First-principles data

| formula | symmetry | system | method | result |
|---|---|---|---|---|
| Ge₄MoNi₂Si₄W | #21 | - | HSE06 | lowest optical phonon frequency at Γ (imaginary shown as negative) -147.2 cm⁻¹ |
| B₈MgTa₃ | #191 | - | PBEsol | lowest optical phonon frequency at Γ (imaginary shown as negative) 87.09 cm⁻¹; 300 K lattice-scattering resistivity in the basal plane 15.09 uOhm cm; phonon-limited resistivity along the c axis at 300 K 29.74 uOhm cm; electron-phonon coupling parameter 0.549; electronic mean free path at T = 300 K 7.346 nm |
| BaGa₄O₈Sr | #162 | - | MACE-MPA-0 (machine-learned potential) | lowest optical phonon frequency at Γ (imaginary shown as negative) -62.64 cm⁻¹ |
| SrHgSn | P63mc | -2% uniaxial strain along [0001] | PBEsol | lowest optical phonon frequency at Γ (imaginary shown as negative) 56.20 cm⁻¹ |
| NaSe₂Tl | #187 | - | PET-OMAD-S (machine-learned potential) | lowest optical phonon frequency at Γ (imaginary shown as negative) 22.92 cm⁻¹ |
| α-PbO2-type germanium dioxide | - | +3.6% shear strain between [001] and [010] | PBEsol | lowest optical phonon frequency at Γ (imaginary shown as negative) 180.1 cm⁻¹ |
| AlFe₆Ge | #123 | - | MACE-MPA-0 (machine-learned potential) | lowest optical phonon frequency at Γ (imaginary shown as negative) 137.1 cm⁻¹ |
| lithium niobite (LiNbO₂) | #194 | +2% biaxial strain in the (10-10) plane | LDA | lowest optical phonon frequency at Γ (imaginary shown as negative) 61.86 cm⁻¹; relative permittivity εr (electronic contribution, averaged over directions) 8.508; static refractive index n(0) averaged over directions 2.917 |
| Cu₄NaP₃ | #166 | - | PBEsol | lowest optical phonon frequency at Γ (imaginary shown as negative) 68.37 cm⁻¹ |
| AlGaHgSc | #47 | - | SevenNet-l3i5 (machine-learned potential) | lowest optical phonon frequency at Γ (imaginary shown as negative) 65.86 cm⁻¹ |
| AlTa₈ | #139 | - | PET-OMat-S (machine-learned potential) | lowest optical phonon frequency at Γ (imaginary shown as negative) 61.97 cm⁻¹ |
| wurtzite cadmium telluride | - | +1.5% shear strain between [11-20] and [1-100] | PET-OMat-S (machine-learned potential) | lowest optical phonon frequency at Γ (imaginary shown as negative) 28.72 cm⁻¹ |
| CsKS | #194 | - | PBEsol | lowest optical phonon frequency at Γ (imaginary shown as negative) 29.14 cm⁻¹ |
| Cu₃InMg₄ | #123 | - | HSE06 | lowest optical phonon frequency at Γ (imaginary shown as negative) 65.79 cm⁻¹ |
| rutile ruthenium dioxide | - | -1.5% biaxial strain in the (110) plane | PBEsol | lowest optical phonon frequency at Γ (imaginary shown as negative) 159.0 cm⁻¹ |
| CsLiHgF6 | P3m1 | - | r2SCAN | lowest optical phonon frequency at Γ (imaginary shown as negative) -82.61 cm⁻¹ |